RuNi (#164); PET-OMat-S (machine-learned potential); E$_{form}$ 0.1 eV/atom
Ti$_4$CuC$_2$Sb (#187); BLYP (remark: doubtful: it includes the strain energy of another functional's geometry); E$_{form}$ -0.5 eV/atom
BaZrAs2O8 (C2/m); hybrid DFT (HSE06); E$_{form}$ -2.3 eV/atom
ordered MoSi$_{0.75}$Ge$_{0.25}$ (#12); hybrid DFT (HSE06) (remark: doubtful: it includes the strain energy of another functional's geometry); E$_{form}$ -0.1 eV/atom
KScO2 (P63/mmc); SCAN+rVV10; E$_{form}$ -3.1 eV/atom
LaNaS$_2$ (#160); r²SCAN+rVV10 (remark: doubtful: it includes the strain energy of another functional's geometry); E$_{form}$ -2.1 eV/atom
MgCd$_2$BeSe$_4$ (#6); DFT (r2SCAN); E$_{form}$ -0.9 eV/atom
Al$_2$In$_3$NAs$_4$ (#8); DFT (r2SCAN); E$_{form}$ -0.4 eV/atom
CsRb$_2$WO$_3$F$_3$ (#146); mBEEF; E$_{form}$ -2.8 eV/atom
Ag$_2$HgI$_4$ (#111); TM; E$_{form}$ -0.4 eV/atom
BaRuP (#129); DFT-LDA (remark: doubtful: it includes the strain energy of another functional's geometry); E$_{form}$ -0.9 eV/atom
MgTl$_2$Te$_4$ (#166); HSE06+D3(BJ); E$_{form}$ -0.3 eV/atom
Pd$_3$Ni$_3$Cu$_2$AuIn$_3$ (#2); DFT (r2SCAN); E$_{form}$ -0.2 eV/atom
TiRhAs (#216); DFT-LDA; E$_{form}$ -0.9 eV/atom
TaMnRh2 (P4/mmm); DFT (PBEsol); E$_{form}$ -0.4 eV/atom
ordered Cd$_{0.25}$Zn$_{0.75}$O (#166); DFT (r2SCAN); E$_{form}$ -1.4 eV/atom